When the zirconium aluminum carbide Zr3AlC (space group No. 221) is calculated with DFT (r2SCAN) (remark: without LO-TO splitting), the highest phonon wavenumber at q = 0 (without LO–TO splitting) is 588 1/cm.

We ran hybrid DFT (HSE06) on the lithium calcium scandium fluoride LiCaScF6 (space group No. 174) (remark: without LO-TO splitting) and found that its highest phonon wavenumber at q = 0 (without LO–TO splitting) is 464 1/cm.